Task: estimate the RPBE ΔSCF on r²SCAN+rVV10 geometries result for a Ti atom (in C9H21O3Ti; bonded to 3 O, and to N of the surface) of the adsorbed product of the step Ti(OiPr)4 → Ti(OiPr)3* + OiPr* on bare TiN (100) substrate (coverage 0.86 per nm²) (remark: its lab check passed, but had no case like this; not fully relaxed in its magnetic state; its calibration, in a metal, may not carry over; the product may have lower forms; less sure for a transition metal in a compound).
Answer: Ti 2p3/2 core-level binding energy relative to EF (calibrated against one experimental peak) 454.78 eV

Task: estimate the PBEsol ΔSCF on r²SCAN+rVV10 geometries result for a surface Ti atom (bonded to 5 O, and to C of the adsorbate; 0.4 Å below the adsorbate-free surface's top heavy atom; one of 2 alike) beside the adsorbed product of the step AlMe2* → AlMe* + Me* (earlier: AlMe3 monomer dissociates at its bond to Me) on clean anatase-TiO2(101) slab (coverage 0.86 per nm²) (remark: its lab check passed, but had no case like this; its calibration, in a metal, may not carry over; the product may have lower forms; less sure for a transition metal in a compound).
Answer: Ti 2p3/2 binding energy (referenced to the vacuum level of the adsorbate-free surface, calibrated to one measured line) 462.50 eV